{"compound": "LiMg6MnO8", "space_group": "P4/mmm", "method": "DFT-PBEsol", "volume [Å³ per atom]": 9.2}
{"compound": "MnFePtNi5", "space_group": "P4/mmm", "system": "-2% biaxial strain in the (100) plane", "method": "DFT-PBEsol", "c lattice constant [Å]": 6.961, "mass density [g/cm3]": 11.09, "avg. NN distance rNN [Å]": 2.456, "minimum distance from Mn to its nearest neighbors [Å]": 2.446, "maximum first-shell Mn–neighbour separation r_max [Å]": 2.540, "perpendicular strain ε⊥ along the (100) normal [%]": 2.224}
{"compound": "KNaVF6", "space_group": "F-43m", "method": "MACE-MPA-0 (machine-learned potential)", "min. optical phonon freq. at Γ (imag. as negative) [cm^-1]": 17.32}
{"compound": "AlCuTi2", "space_group": "P3m1, #156", "method": "DFT-PBE", "volume [Å³ per atom]": 15.7}
{"compound": "CrGeTe3", "system": "isolated sheet, biaxial in-plane strain ε = +2.4%", "method": "DFT-PBE", "conduction band minimum below the vacuum level [eV]": 4.60}
{"compound": "AgPt7", "space_group": "Fm-3m, #225", "method": "PET-OMat-S (machine-learned potential)", "bulk modulus B0 [GPa]": 224}
{"compound": "MnO2", "space_group": "Pa-3", "system": "spins alternating (001) planes", "method": "PBE+U", "remark": "doubtful: it includes the strain energy of another functional's geometry", "total energy relative to the ferromagnetically initialized calculation [meV per Mn atom]": 59.17}
{"compound": "BiO3Ru", "space_group": "P4mm, #99", "method": "DFT-PBE", "DOS near EF (about ±0.4 eV) [states/eV per atom]": 0.545}
{"compound": "δ-NNb", "experiment": "NNb (ε, hexagonal, P63/mmc): formation enthalpy = -236.6 kJ/mol", "method": "DFT-PBEsol", "formation energy from the elements [eV atom⁻¹]": -1.21}
{"compound": "Mn2Pd5Pt", "space_group": "P4/mmm, #123", "method": "DFT (r2SCAN)", "formation energy from the elements [eV atom⁻¹]": -0.40}
{"compound": "FeO4Se", "space_group": "Cmcm, #63", "method": "DFT (LDA)", "remark": "not the ground state", "theoretical band gap [eV]": 0.00}
{"compound": "MnCo2", "space_group": "P-3m1", "system": "at 5 GPa", "method": "DFT (LDA)", "remark": "without LO-TO splitting", "highest optical phonon frequency at Γ [cm^-1]": 334}
{"compound": "ordered Ta0.5Nb0.5N", "space_group": "Pmm2, #25", "system": "+2% (001) biaxial strain", "method": "DFT (LDA)", "DOS near EF (about ±0.2 eV) [states/eV per atom]": 0.056}
{"compound": "Se3SnTeZr", "system": "isolated sheet, biaxial in-plane strain ε = -1.5%", "method": "PET-OMAD-S (machine-learned potential)", "remark": "without LO-TO splitting", "highest optical phonon frequency at Γ [cm^-1]": 256}
{"compound": "Co6Ge2HfNbTa2", "space_group": "P3m1, #156", "method": "optB88-vdW", "formation energy from the elements [eV atom⁻¹]": -0.36}
{"compound": "Ge2N4Si", "space_group": "P21/m, #11", "system": "under uniaxial strain of +1% in the [100] direction", "method": "DFT-PBEsol", "lattice parameter along the a axis [Å]": 7.992, "b-axis length [Å]": 3.031, "c lattice constant [Å]": 7.936, "mass density [g/cm3]": 4.569, "avg. NN distance rNN [Å]": 1.786, "minimum distance from Si to its nearest neighbors [Å]": 1.735}